Calculated properties

With ωB97X-D3(BJ), we obtain for gaseous Hf(OiPr)4 (name: tetraisopropoxohafnium) a Hf–O distance (center to ligand) of 1.939 Å, a smallest ∠(O–Hf–O) of 109 deg and a largest O–Hf–O bond angle of 110 deg.
Calculations on intact adsorbed PH3 on bare Ir(111) (coverage 0.98 per nm²) with r2SCAN on r2SCAN+rVV10 geometries (remark: at best metastable, as a reacted form is lower) yield a work function (WF) of the surface with the adsorbed species of 4.74 eV.
With optB88-vdW//r2SCAN+rVV10, we obtain for (1-ethyl-1,4-cyclohexadiene)(ethylbenzene)ruthenium adsorbed on a full inhibitor layer of butanethiol (bound by BuSH → C4H9S* + ½ H2; 5.6 per nm²), less one molecule per cell, on pristine TiN(100) (lateral cell area: 1.78 nm²) (remark: not checked against measurements; the reference layer relaxed to a lower form) a molecular E_ads, negative for exothermic adsorption of -0.89 eV.
With GGA-PBEsol, we obtain for Ba-substituted perovskite SrTiO3 (3 Ba on Sr sites per 4 formula units) (lowest arrangement found, (110) film clamped to the lattice of SrRuO3, space group Pmm2, pseudocubic axes a ≤ b, single domain at 0 K and fixed strain) (remark: the same calculation in r2SCAN+rVV10 missed its lab check; for one orientation of the dopants; the cell is polar, so this may be a frozen ferroelectric's response; omits the quantum motion that keeps real SrTiO3 non-polar) a min. principal dielectric constant (static) of 51.3, a second-largest principal static dielectric constant of 69.3 and a maximum static dielectric eigenvalue ε_max of 249.
With HSE, we obtain for aluminum on the indium site with added hydrogen near the interface of a-HfO2 on a-In3GaZn2O8 (within non-crystalline In3GaZn2O8, 6.9 Å from interface no. 1) (remark: one site in one model; shallow levels aren't counted) a lowest-formation-energy charge state across the whole amorphous In3GaZn2O8 band gap of 1 e.
With DD-PBE0 on HSE06 geometries, we obtain for the Cu(Si) defect in diamond cubic silicon (charge 0, spin 1/2, about Cs symmetry, nucleus: Cu with 4 Si at 2.28 to 2.37 Å, part of the defect, 2.37 Å from the atom with the most spin) (remark: transition-metal guests' couplings missed their lab check; not the lowest state that a search found; not HSE06's ground state; may be spin-contaminated; sensitive to the k-mesh; much of the isotropic part may be the PAW potential's error; rough, as it's sensitive to the k-mesh; the orbital term is left out, and may be large) an A_iso(⁶³Cu) of -51.9 MHz.
Calculations on a single nickel atom adsorbed on the silicon-terminated (101) face of NiSi in the MnP structure (as-cleaved surface cell kept, top atoms shifted to the lowest minimum found) with r2SCAN + transition-state theory with r2SCAN vibrations (remark: this method missed its lab check on pure metals' adatoms; may depend on the cell's size; this form of the face wouldn't be stable in equilibrium) yield a log10 D of the defect itself, not weighted by its concentration, in cm²/s at 300 °C across [010] of -12.6, a decimal logarithm of the thickness-weighted surface mass diffusivity δD in cm³/s at 100 °C, across [010], in the stoichiometric crystal of -29.9, a decimal logarithm of the thickness-weighted surface mass diffusivity δD in cm³/s at 300 °C, across [010], in the stoichiometric crystal of -23.0 and a decimal logarithm of the thickness-weighted surface mass diffusivity δD in cm³/s at 400 °C, across [010], in the stoichiometric crystal of -21.1.
With r2SCAN with HSE06 band edges, we obtain for Cr on Zn's site in zinc-blende ZnSe (space group F-43m) (with the pure elements as reservoirs) (remark: not checked against measurements) a formation energy with the Fermi level at midgap of 1.13 eV and a preferred defect charge q with the electron chemical potential at mid-gap of 0.00 e.
Calculations on a Ga atom (bonded to 4 O at 1.82 to 1.89 Å) in amorphous gallium-zinc oxide (2:1 Ga:Zn) (quenched sample no. 2, free of defects) with HSE06 on r2SCAN geometries (remark: such values missed their lab check; a learned potential made the glass) yield a ⁷¹Ga quadrupolar coupling constant C_Q of 19.6 MHz.
With optB88-vdW//rev-vdW-DF2, we obtain for the reaction Nb(N(CH3)2)5(g) + 15/2 SiH2I2(g) → NbSi2(s) + 2 SiI4(g) + 7/2 SiI2(g) + 5 HCN(g) + 10 H2(g) + 5 CH4(g) (remark: this method missed its lab check, putting depositions too far uphill) a ZPE-uncorrected reaction energy (electronic energies only) of 9.69 eV, a reaction free energy at 200 °C with each gas at 1 bar of -2.82 eV, a reaction free energy at 300 °C with each gas at 1 bar of -5.08 eV and a reaction free energy at 400 °C with each gas at 1 bar of -7.35 eV.
Calculations on Re-doped 2H-MoS2 (P63/mmc, 12.5% of Mo sites substituted, 2.3×10²¹ cm⁻³) (bulk layered structure, periodically repeated neutral impurities, r2SCAN+rVV10 lattice of the pure host, spin-orbit coupling not included) with LAK on r2SCAN+rVV10 geometries (remark: not checked against measurements) yield a doped-to-undoped band velocity ratio at the Fermi surface, corrected for supercell band folding of 1.04, a band-unfolding weight on the Fermi surface of 89 %, a Re band character at EF of 14 % and a percentage contribution of the replaced atom to the undoped band at the Fermi level of 9.0 %.
Calculations on an isolated neutral C–Mn atom pair (lowest-energy state found, with respect to the isolated atoms) with scalar-relativistic CCSD(T) (remark: not checked against measurements) yield an interaction potential at an internuclear distance of 1.4 Å of -1.531 eV.
Calculations on a C atom (bonded to 3 H and C; one of 4 alike) of intact adsorbed SiH3(NiPr2) on Mo(110), with half a layer of O in threefold hollows (2×1) (coverage 0.89 per nm²) with r2SCAN on r2SCAN+rVV10 geometries (remark: at best metastable, as a reacted form is lower) yield a Bader charge on C in the ground state of 0.08 e and a spread of the C 1s initial-state shifts across like atoms (highest minus lowest) of 0.25 eV.
Calculations on Cl⁺ fragment ion production via e⁻ + VOCl2 → VOCl + Cl⁺ + 2e⁻ in the gas phase with B2GP-PLYP-D3(BJ)//ωB97X-D3(BJ) (remark: not checked against measurements) yield a 0 K thermochemical threshold energy of 17.16 eV.
With r2SCAN+rVV10, we obtain for a loss peak (mostly the rock of CH2 bonded to C and N) in the infrared difference spectrum (after less before, reacting groups only, field normal to the surface, 20 cm-1 line width) of the step O-H* + O-Hf(NEtMe)3* → (O)2Hf(NEtMe)2* + HNEtMe (earlier: Hf(NEtMe)4 binds at O-H and loses NEtMe as HNEtMe) on a-SiO2 surface at a coverage of 4.1 OH/nm² (lateral cell size 1.5 nm²) (remark: such values missed their lab check in r2SCAN+rVV10; one small patch, and a learned potential made the glass; the product may have lower forms) a harmonic frequency of 1167 cm-1.
With r2SCAN+rVV10, we obtain for a zb-GaN supercell with Ca substituted at 6.25% of the cation positions and 2.08% of the N positions emptied to compensate (zero stress, one Ga45Ca3N47 special quasirandom structure (SQS)) an effective CN of Ga of 3.9, a d_mean(Ga), bond length of 1.945 Å, an effective CN of Ca of 3.3, a d_mean(Ca), bond length of 2.209 Å, an effective CN of N of 3.9 and a d_mean(N), bond length of 1.950 Å.
Calculations on a vacuum-separated HfO2 (001) slab containing 6 cation planes and constructed from the non-centrosymmetric orthorhombic structure (space group Pca2_1) (polar axis c, with 2 × (O added as a peroxide) on each face per 26 Å² cell, faces named by its polarization as cut) with one-shot HSE06 on r2SCAN+rVV10 orbitals and geometries (remark: not checked against measurements) yield a ΔE_bulk of the parent phase relative to the m-phase (P21/c) of 71.9 meV per cation.
With rev-vdW-DF2, we obtain for adsorbed RuH2(PF3)4 on Al-terminated RuAl(100) (remark: some starts fell apart, so it may be short-lived) a d_max(Ru-P) within the adsorbate of 2.26 Å, a d_max(F-P) within the adsorbate of 1.58 Å and a d_max(Ru-H) within the adsorbate of 1.72 Å.
Calculations on the H-transfer step from adsorbed CH3C(O)CHC(CH2)O to the Pt(111) surface, CH3C(O)CHC(CH2)O* → CH2C(O)CHC(CH2)O* + H* with harmonic transition-state theory on RPBE//rev-vdW-DF2 yield a log10 of the forward rate coefficient in s⁻¹ at 200 °C of 0.9, a log10 of the forward rate coefficient in s⁻¹ at 300 °C of 2.9, a log10 of the forward rate coefficient in s⁻¹ at 400 °C of 4.3 and a log10(k_rev/s⁻¹) at 300 °C, per site at unit coverages of 5.7.
Calculations on gaseous IrCp(C4H6) (name: (butadiene)(cyclopentadienyl)iridium) with ωB97X-D3(BJ) yield a zero-point vibrational energy of 4.767 eV.
With r2SCAN+rVV10//rev-vdW-DF2, we obtain for AlH2Cl* on Cu(111) (remark: the same calculation in rev-vdW-DF2 missed its lab check on binding energies) a Gibbs free energy change on adsorption (harmonic) at 200 °C and 10 Pa of -0.86 eV, a Gibbs free energy change on adsorption (harmonic) at 300 °C and 10 Pa of -0.62 eV and a Gibbs free energy change on adsorption (harmonic) at 400 °C and 10 Pa of -0.37 eV.
With r2SCAN+rVV10, we obtain for the reaction O-H* + O-Hf(OH)3* → (O)2Hf(OH)2* + H2O (condensation; following O-H* + HfCl4 → O-HfCl3* + HCl and then O-HfCl3* + H2O → O-HfCl2(OH)* + HCl and then O-HfCl2(OH)* + H2O → O-HfCl(OH)2* + HCl and then O-HfCl(OH)2* + H2O → O-Hf(OH)3* + HCl; the grafted Hf is bonded to one O and two OH of the surface) on hydroxyl-covered α-Al2O3(0001) surface bearing 15.3 bridging OH groups nm⁻² (1.37 nm² slab cell) (remark: not checked against measurements) an E_act of 0.65 eV, an Eb,rev referenced to the adsorbed products of 0.36 eV and an overall kinetic barrier for reaction and desorption (largest cumulative climb between any state and a later one) of 1.72 eV.
With RPBE//rev-vdW-DF2, we obtain for *CH3OH → *CH2OH + *H on Al3Ta(110) (Al-terminated) a transition-state energy relative to the adsorbed reactant of 1.77 eV and an apparent activation energy relative to the gas-phase reactant of 1.48 eV.
With rev-vdW-DF2, we obtain for the reaction Mo((CH3)3CNH)((CH3)3CN)(NH2)* + H* → Mo((CH3)3CN)(NH2)* + (CH3)3CNH2* on Mo/N-terminated β-Mo2N(001) (remark: this method missed its lab check; the program warned about an electronic state; the saddle is only one stage's, and another may be higher; DFT didn't follow the whole path) an activation energy relative to the separately adsorbed reactants of 2.04 eV.
With LC-ωPBE-D3(BJ)/SMD//B3LYP-D4 with no outer waters, we obtain for the aqueous conversion of [Zn(C5H8NO2)(H2O)4]⁺ (octahedral, singlet, ligand bound by 1 amine N and 1 carboxyl O) to [Zn(C5H8NO2)(H2O)2]⁺ (tetrahedral, singlet, ligand bound by 1 amine N and 1 carboxyl O) (balanced by liquid water; ligand, in any protonation state: L-prolinate) (remark: not checked against measurements) a standard free energy change ΔG° at 25 °C of 6.3 kJ/mol.
Calculations on the gas-phase dissociative electron attachment e⁻ + Zn(OH)(dmap) → Zn(dmap) + OH⁻ (dmap: 1-dimethylamino-2-propoxo) with B2GP-PLYP-D3(BJ)//ωB97X-D3(BJ) (remark: not checked against measurements) yield a 0 K thermochemical threshold energy of 2.59 eV.
Calculations on the reaction Ru(acac)3(g) + 3/4 AlH3(N(CH3)3)(g) → Ru(s) + 3/4 AlH3(g) + Hacac(g) + 19/4 C2H4(g) + 2 CO2(g) + 3/4 HCN(g) (Hacac: acetylacetone (enol), acac: acetylacetonate) with rev-vdW-DF2 (remark: this method missed its lab check, putting depositions too far uphill) yield a ZPE-uncorrected reaction energy (electronic energies only) of 4.88 eV, a reaction free energy at 200 °C with each gas at 1 bar of -1.42 eV, a reaction free energy at 300 °C with each gas at 1 bar of -2.60 eV and a reaction free energy at 400 °C with each gas at 1 bar of -3.76 eV.
With RPBE, we obtain for pseudomorphic Zn on Al(100) (remark: the same calculation in r2SCAN+rVV10 missed its lab check on wetting) a ΔE per atom for adding monolayer 1 from unstrained bulk metal (< 0 for wetting) of -0.08 eV, a layer 2 addition energy per atom, relative to the equilibrium bulk metal of 0.05 eV, a layer 3 addition energy per atom, relative to the equilibrium bulk metal of 0.02 eV, a change in surface energy on adding the first monolayer, relative to the bulk metal of -0.15 J/m², a −E_ads per atom for the first monolayer, relative to free atoms (positive = bound) of 0.82 eV and a ΔE_bury per atom (first ML beneath one substrate layer) of 0.13 eV.
With HSE06 on r2SCAN geometries, we obtain for a Zn atom (bonded to 4 O; 2.94 Å from the defect) at an O vacancy holding one H (charge +1; as H on metal; the missing O was bonded to 1 In and 3 Zn; nearest metals Zn at 1.6 Å, Zn at 2.3 Å, In at 2.3 Å, Zn at 2.9 Å and Zn at 3.6 Å) in amorphous indium-zinc oxide (1:2 In:Zn) (remark: such values missed their lab check; a learned potential made the glass; includes a lasting rearrangement of the glass) a ⁶⁷Zn quadrupole coupling constant (C_Q) of -31.8 MHz.
With r2SCAN-D4//ωB97X-D3(BJ), we obtain for the gas-phase dissociation YCl2(NEtMe) → YCl2 + NEtMe (remark: not checked against measurements) a 0 K bond dissociation energy of 3.60 eV.
With r2SCAN on r2SCAN+rVV10 geometries, we obtain for the reaction Si-N + H2 → Si-H + H-N of one molecule with one Si-N bond in silicon-rich hydrogenated amorphous silicon nitride (SiN:H) with 13% H (modelled as Si52N56H16) (at the bond with the lowest transition state found) (remark: barely checked against measurements; the glass is a bond-switching model; probably about 0.2 eV too low, to judge by coupled cluster on molecules) an activation barrier ΔE‡ referenced to the molecule's most stable precursor state at the bond of 1.31 eV.
With r2SCAN+rVV10, we obtain for one Ag atom on free-standing monolayer 1H-WSe2 with a vacancy of one W and three of its Se neighbours (cut from the upper face) (remark: not checked against measurements; leaving the opening costs more) a through-layer migration barrier for an atom landing on the upper face, relative to its landing site of 0.24 eV and a through-sheet diffusion barrier from below, starting at the landing site of 0.15 eV.